| formula | case | method | remark | energy of the initial state relative to the neutral dangling bond alone, H2 in the gas and a hole at the valence edge of Si0.75Ge0.25 [eV] | energy of the transition state relative to the neutral dangling bond alone, H2 in the gas and a hole at the valence edge of Si0.75Ge0.25 [eV] | energy of the final state relative to the neutral dangling bond alone, H2 in the gas and a hole at the valence edge of Si0.75Ge0.25 [eV] |
|---|---|---|---|---|---|---|
| SiO2 on Si0.75Ge0.25(110) strained to the silicon lattice | Si dangling bond (backed by three Si, a centre of the Pb family) near the interface, 0.7 Å into the Si0.75Ge0.25 from interface 2, total charge +1, reaction: Si-H + H on an anion → bare Si + H2 | HSE | one path at one site in one model; the H2 is bound to the site; an end point may not be fully relaxed; this method missed its lab check | -0.37 | 0.15 | 0.04 |
| Si dangling bond with mixed Ge/O/Si backbonding near the interface of a HfO2/SiO2 stack on Si0.75Ge0.25(001) pseudomorphic to Si | 0.6 Å into the Si0.75Ge0.25 from interface 1, the upper (001) face of Si0.75Ge0.25 against SiO2, total charge +1, reaction: Si-H + H in a bond of the channel → bare Si + H2 | HSE | one path at one site in one model; this method missed its lab check | -0.26 | 0.59 | -0.16 |